DFT results

Q: What does transition-state theory on r2SCAN+rVV10 give for the reaction O-H* + Ru(cymene)(chd) → O-Ru(chd)(cymene·H)* (Ru(cymene)(chd) = (1,3-cyclohexadiene)(p-cymene)ruthenium) at a full inhibitor layer of acetic acid (bound by AcOH + OH* → C2H3O2* + H2O; 0.7 per nm²) on methylated amorphous SiO<sub>2</sub> with 2.8 × 10¹⁴ Si-CH<sub>3</sub>/cm² and 1.4 × 10¹⁴ OH/cm² (SiOCH model) (surface cell area 1.45 nm², p = 10 Pa) (remark: not checked against measurements; an unconfirmed saddle; one patch of a glass that a learned potential made; the slab may have a lower form; with estimated vibrations)?
A: The lg(A/s⁻¹) for the forward reaction of the adsorbed reactant, T = 250 °C is 11.9 and the log10 of the surface reaction rate constant relative to the adsorbed state, k in s⁻¹, T = 250 °C is -8.1.

Task: estimate the PBE0-D3(BJ) result for the gas-phase reaction Mg(vinyl)2 → MgH(vinyl) + C2H2 (remark: not checked against measurements).
Answer: one-step activation enthalpy at 298 K 190.2 kJ mol⁻¹ and single-step entropy of the transition state relative to the reactants at 298 K and 1 bar -13 J/(mol K)

Task: estimate the r2SCAN+rVV10//rev-vdW-DF2 result for Pt(CH2CHCH2)2 adsorbed on Si-terminated PtSi(011) (axes b < a < c) (remark: the same calculation in rev-vdW-DF2 missed its lab check).
Answer: adsorption energy ΔE<sub>ads</sub> (exothermic negative) -4.45 eV and ΔE<sub>f</sub> (vs. Pt(s), CH<sub>4</sub>(g), H<sub>2</sub>(g)) 3.92 eV

Q: What does ωB97M-V//r2SCAN+rVV10 with a CCSD(T) cluster correction give for the etch step (*Si)2(*SiH)Si(OH) + HF(g) → (*Si)2(*SiH)SiF + H2O(g) (HF replacing OH) on Si(100)-(2×1), with one OH and one H on each dimer, and every OH on the same side of the row (1.18 nm² cell) (remark: not checked against measurements)?
A: The binding energy of the reactant on the surface before reaction (negative if bound) is -0.64 eV, the net reaction energy including product desorption, relative to the separated reactants is -0.31 eV, the reaction energy to the adsorbed products, referenced to the separated reactants, excluding desorption is -0.72 eV and the E<sub>des</sub>(product) is 0.41 eV.

Q: What does ωB97M-V/C-PCM//B3LYP-D4 give for the aqueous cleavage of the Si-N bond of Si(OH)3-NH2 (a cluster model of silicon nitride) by HF with HCl (3 further explicit waters, etchant at 1 mol/L, its parts already together, associative path) (remark: this method missed its lab check; ωB97M-V's Si-N barriers are far below those from measured etch rates)?
A: The free energy of activation ΔG<sub>act</sub> (25 °C, max. rise from reactants or any prior minimum, even off-path) is 19.8 kJ mol⁻¹ and the log10(k<sub>Eyring</sub>/s⁻¹) per bond at 25 °C with 1 mol/L pre-associated etchant is 9.3.

Task: estimate the LAK ΔSCF on r2SCAN geometries result for a Zn atom (neighbours O at 1.94, 1.96, 2.00 and 2.21 Å; nearest metal Ga at 3.08 Å; 2.61 Å from the defect) at interstitial H (charge +1; as a hydroxyl; nearest metals Zn at 2.6 Å, In at 2.6 Å, In at 2.7 Å, Ga at 3.3 Å and Ga at 3.6 Å) in low-density non-crystalline InGaZnO<sub>4</sub> (mass density 4.75 g/cm³) (remark: not checked against measurements; a learned potential made the glass; includes a lasting rearrangement of the glass; without the cell's charged background, about 0.2 eV higher per unit of positive charge).
Answer: Zn 2p binding energy relative to the average for zinc in the defect-free film 0.43 eV

Task: estimate the PBE0-D3(BJ)/SMD//B3LYP-D4 with 12 explicit outer waters result for the ligand exchange reaction [Fe(H<sub>2</sub>O)<sub>6</sub>]³⁺ + C<sub>5</sub>H<sub>8</sub>NO<sub>2</sub>⁻ → [Fe(C<sub>5</sub>H<sub>9</sub>NO<sub>2</sub>)(OH)(H<sub>2</sub>O)<sub>4</sub>]²⁺ + H<sub>2</sub>O in water (ligand, in any protonation state: L-prolinate) (remark: the same calculation in ωB97M-V/SMD missed its lab check; the method's mean absolute error on like measurements is 2.2 log units).
Answer: log₁₀ K<sub>bind</sub> (25 °C) 8.7

Task: estimate the RPBE on r2SCAN+rVV10 geometries result for single Rh atom on suspended single-layer 1T-HfSe<sub>2</sub> with one V_Se in the top face (remark: the same calculation in r2SCAN+rVV10 missed its lab check; may not be converged).
Answer: E<sub>TS</sub> − E<sub>free</sub> atom for penetration through the sheet -3.71 eV and transition-state energy for passing through the sheet, relative to an adatom on the pristine sheet -0.06 eV

Q: What does r2SCAN-D4/SMD//B3LYP-D4 give for Ge–Ge bond oxidation in GeF<sub>3</sub>-GeH<sub>3</sub> (a germanium cluster model) by H<sub>2</sub>O<sub>2</sub> in aqueous solution (microsolvated by 3 additional H2O, c(etchant) = 1 mol/L, oxidation in multiple steps) (remark: this method missed its lab check)?
A: The G(product complex) − G(separated reactants) at 25 °C is -373.3 kJ mol⁻¹.

Q: What does hybrid DFT (HSE06) give for wurtzite ZnO with Li on 25% of the cation sites and Ga on 25% of the cation sites (stress-free, one quasi-random Zn24Li12Ga12O48 cell, single domain) (remark: the same calculation in r2SCAN+rVV10 missed its lab check)?
A: The piezoelectric modulus d<sub>33</sub> is 10.4 pm/V, the piezoelectric modulus d<sub>31</sub> is -4.7 pm/V, the piezoelectric modulus d<sub>15</sub> is -9.6 pm/V and the effective thin-film piezoelectric constant d33,f, clamped in plane, along c is 6.53 pm/V.

Task: estimate the DFT (r2SCAN) result for interstitial Li in monoclinic HfO2 in P21/c (net spin 0 μB at charge +1 and 1 μB at charge 0) (remark: one charge is never the lowest (negative U); such energies were too low in their lab check).
Answer: optical ionization energy (vertical) for electron detrapping from charge 0 0.84 eV

Q: What does scalar-relativistic r2SCAN give for an isolated Ag⁰–In⁰ atom pair (lowest state identified, spin-unrestricted SCF) (remark: spin-contaminated, so the true ground state's may differ)?
A: The net number of unpaired electrons at 0.6 Å is 0.00.

Task: estimate the DFT (r2SCAN) result for an In atom (bonded to 4 O; 2.48 Å from the defect) at an O vacancy holding two H (charge +2; as one H on metal and a hydroxyl; the missing O was bonded to 3 In and 1 Ga; nearest metals In at 2.1 Å, Ga at 2.1 Å, In at 2.4 Å, In at 2.6 Å and In at 3.3 Å) in amorphous In-Ga-O with In:Ga = 2:1 (remark: such values missed their lab check, which had only other elements; a learned potential made the glass).
Answer: nuclear quadrupole interaction constant C_Q(¹¹⁵In) -213 MHz and η<sub>Q</sub> 0.07

Q: What does DFT (LDA) give for magnesium- and germanium-codoped wurtzite AlN, with 4.17% and 4.17% of cation sites occupied, respectively (stress-free, Al<sub>44</sub>Mg<sub>2</sub>Ge<sub>2</sub>N<sub>48</sub> SQS supercell, one configuration) (remark: the same calculation in HSE06 missed its lab check)?
A: The theoretical E<sub>gap</sub> (counting any defect levels) is 3.88 eV.

Q: What does transition-state theory on PBEsol with r2SCAN+rVV10's prefactor give for a single Cu adatom on Pt(1 ML, pseudomorphic)/Ru(0001) (remark: not checked against measurements; the added element's arrangement is assumed)?
A: The adatom hop rate per path along the easy diffusion direction at 25 °C is 9.5e+09 s⁻¹, the adatom hop rate per path along the easy diffusion direction at 100 °C is 2.8e+10 s⁻¹ and the adatom hop rate per path along the easy diffusion direction at 250 °C is 9.9e+10 s⁻¹.

Q: What does r2SCAN + transition-state theory with r2SCAN vibrations give for Al<sub>i</sub> in Al<sub>3</sub>Li in Pm-3m, #221 (remark: this method missed its lab check on diffusion in compounds; its lowest form is Al on Li's site plus Li interstitial; the barrier is too low for transition-state theory; an unusually small prefactor, for which the harmonic approximation is untested)?
A: The log10(D<sub>defect</sub> / cm² s⁻¹) at 300 °C is -1.9.

Q: What does PBE0-D3(BJ)/SMD//B3LYP-D4 give for the aqueous cleavage of the Ge-Si bond of GeH2-Si on an edge of a ten-atom cage cut from silicon and capped with H, as on a (100) face, with Si elsewhere (a cluster model of SiGe) by HF (direct reaction in 1 M etchant without forming an adduct, 3 extra explicit solvent waters) (remark: this method missed its lab check)?
A: The reactant-complex free energy at 25 °C, referenced to the free reactants is 25.7 kJ mol⁻¹, the free energy of activation for Ge–F bond formation with Ge–Si bond cleavage and 4 hydrogen transfers at 25 °C, measured from the isolated reactants is 176.5 kJ mol⁻¹ and the G(product complex) − G(separated reactants) at 25 °C is 57.3 kJ mol⁻¹.

Q: What does r2SCAN + T-matrix and Boltzmann transport give for H<sub>i</sub> in β-silicon nitride in P6<sub>3</sub>/m, #176 (+1 charge state, 1 × 10²⁰ defects per cm³, excluding scattering by free carriers, isotropic average) (remark: this method missed its lab check on dopants that give free carriers; the defect's scattering is probably a little low; this method makes the pure crystal's conductivity far too high)?
A: The phonon thermal conductivity at room temperature including only the defect's force-constant perturbation and not its mass is 177 W/m-K.

Task: estimate the scalar-relativistic r2SCAN result for an isolated Sn⁰–Te⁰ atom pair (lowest state identified, negative values mean the tellurium end is negative).
Answer: dipole moment μ at an interatomic distance of 2.4 Å -1.78 D

Task: estimate the harmonic transition-state theory on r2SCAN+rVV10//rev-vdW-DF2 result for *CH<sub>2</sub>NH<sub>2</sub> → *CHNH<sub>2</sub> + *H on theta-CuAl<sub>2</sub>(001) (Al-terminated) (remark: the same calculation in rev-vdW-DF2 missed its lab check on barriers).
Answer: log10 of the forward rate constant in s⁻¹ at 200 °C -0.2, log10 of the forward rate constant in s⁻¹ at 300 °C 2.1, log10 of the forward rate constant in s⁻¹ at 400 °C 3.7 and log10 of the reverse rate coefficient in s⁻¹ per surface site at 300 °C, for unit coverages of the reacting species -0.4

Q: What does r2SCAN+rVV10 give for tetragonal (P42/nmc) ZrO2 with Y on 6.25% of the cation sites and compensating vacancies on 1.56% of the O sites (clamped to the polar phase's (111) plane at -2% biaxial strain, in its own lowest orientation, one quasi-random Zr30Y2O63 cell)?
A: The average AIM (Bader) charge of Y is 2.26 e, the average AIM (Bader) charge of Zr is 2.69 e and the average AIM (Bader) charge of O is -1.35 e.

Task: estimate the B2GP-PLYP-D3(BJ)//ωB97X-D3(BJ) result for dissociative ionization of gas-phase NiF<sub>2</sub> by electron impact to give NiF⁺ + F + 2e⁻ (remark: not checked against measurements).
Answer: 0 K thermochemical threshold energy 14.29 eV

Task: estimate the scalar-relativistic CCSD(T) result for an isolated pair of neutral Ga and W atoms (lowest electronic state found, spin-unrestricted) (remark: unlike r2SCAN's).
Answer: net number of unpaired electrons at 1.1 Å 1

Q: What does DFT (r2SCAN) give for the coincidence interface of B20 CoSi(001) with two sheets of graphene (matched at 4:15 surface cells, rotated by 15°, graphene strained by 0.8% and -3%) (remark: this method missed its lab check; an idealized interface; the interface was relaxed in a higher electronic state; its electronic or magnetic state is unsure)?
A: The adhesion energy is 0.05 J/m².

Q: What does DFT (r2SCAN) give for interstitial H in amorphous Ga2O3 (180-atom sample no. 8, Fermi level at the conduction band minimum, against ½H2) (remark: a learned potential made the glass; not checked against measurements)?
A: The E<sub>f</sub> at the most stable site (q = +1) is -0.29 eV and the ΔE<sub>f</sub>(q = -1) at the lowest-energy site, with q = -1 limited to the hydride is 0.37 eV.

Task: estimate the CCSD(T)//ωB97X-D3(BJ) result for the H⁺ + Mg + 2e⁻ channel in the electron ionization of gas-phase MgH (remark: not checked against measurements).
Answer: 0 K thermochemical threshold energy 14.86 eV

Task: estimate the DLPNO-CCSD(T)/CBS//B3LYP-D4 plus ωB97M-V/SMD solvation with no outer waters result for the aqueous equilibrium [Cu(H2O)4]⁺ + C6H4NO2⁻ ⇌ [Cu(C6H4NO2)(H2O)] + 3 H2O (ligand, in any protonation state: picolinate) (remark: the same calculation in ωB97M-V/SMD missed its lab check; the method's mean absolute error on like measurements is 9.5 log units; a structure keeps a stray imaginary mode).
Answer: log₁₀ K<sub>bind</sub> (25 °C) 14.6

Task: estimate the transition-state theory on optB88-vdW//r2SCAN+rVV10 result for the reaction PH2(tBu) → C4H10P* + H* (by P-H scission, with the H going to the surface's N or O, opening one of the surface's Si-N bonds; PH2(tBu) = (tert-butyl)phosphine) on amorphous Si<sub>2</sub>N<sub>2</sub>O slab bearing NH<sub>2</sub> (1.7 nm⁻²), OH (3.4 nm⁻²) and NH (3.4 nm⁻²) (surface cell area 1.18 nm², p = 10 Pa) (remark: r2SCAN+rVV10 missed its lab check on sticking probabilities; its edge-sharing tetrahedra may be unusually reactive; one patch of a glass that a learned potential made; the slab has a lower form).
Answer: Arrhenius activation energy of the reaction from the adsorbed state at 250 °C 1.84 eV, log10 of the surface reaction rate constant relative to the adsorbed state, k in s⁻¹, T = 250 °C -6.2, common logarithm of the rate coefficient for the reverse process (per second) at 250 °C -2.8 and lg(r<sub>f</sub> / s⁻¹) per site, reverse reaction excluded, T = 250 °C -12.8

Task: estimate the CCSD(T)//ωB97X-D3(BJ) result for the reaction of SiHCl<sub>3</sub> with (CH<sub>3</sub>)<sub>3</sub>CNH<sub>2</sub> to form SiCl<sub>3</sub>NHC(CH<sub>3</sub>)<sub>3</sub> and H<sub>2</sub> in the gas phase.
Answer: molar reaction enthalpy Δ<sub>r</sub>H at T = 298 K -65.9 kJ mol⁻¹

Q: What does r2SCAN+rVV10 give for the reaction AsH3(g) → AsH2* + H* (dissociative adsorption) at the two atoms of one dimer (bare Si and bare Si) on clean Si0.25Ge0.75(001)-2×1 (2.51 nm² cell) (remark: one random arrangement of the alloy)?
A: The zero-point correction to E<sub>a</sub> from the adsorbed state is -0.08 eV, the ZPE(TS) − ZPE(separated reactants) is -0.02 eV, the change in the pre-reaction adsorption energy on including ZPE is 0.06 eV and the ZPE(product) − ZPE(separated reactants) is 0.06 eV.

Task: estimate the TASK on r2SCAN geometries result for GaAs (space group F-43m) doped with 6.9×10²⁰ cm⁻³ Be occupying 3.12% of the Ga sublattice (neutral dopants on a regular lattice, r2SCAN cell of the dopant-free crystal, SOC off) (remark: the same calculation in HSE06 missed its lab check).
Answer: absorption-edge blueshift 0.437 eV, m*<sub>opt</sub> (holes) 0.405 m_e and unscreened free-carrier plasma energy 1.53 eV

Task: estimate the scalar-relativistic r2SCAN result for an isolated H⁰–Pb⁰ atom pair (projectile: H, target: Pb at rest, energy: lab frame, scattering: classical, potential: repulsive part, state: lowest found) (remark: not checked against measurements).
Answer: nuclear stopping cross-section S<sub>n</sub>(E) at E = 100 eV 1.25 eV Å², nuclear stopping cross-section S<sub>n</sub>(E) at E = 301 eV 1.84 eV Å², nuclear stopping cross-section S<sub>n</sub>(E) at E = 1005 eV 2.38 eV Å² and nuclear stopping cross-section S<sub>n</sub>(E) at E = 3015 eV 2.60 eV Å²